Simulation summary

The etch step (*O)3SiF + HF(g) + HF(g) → (*O)2SiF2 + *OH + HF(g) (HF breaking the Si-O back bond, with a second HF as the proton's relay) on α-quartz SiO₂(101̄0) with 7.6 × 10¹⁴ vicinal silanols cm⁻² (1.31 nm² cell) was studied in r2SCAN+rVV10 (remark: this method missed its lab check on barriers; a lower path may exist; the reference surface relaxed to a lower form), where its activation energy Ea with respect to the adsorbed reactant state equals 2.14 eV, its transition-state energy minus the sum of the isolated reactant energies equals 0.77 eV and its ΔE‡_rev (adsorbed products → TS) equals 1.12 eV.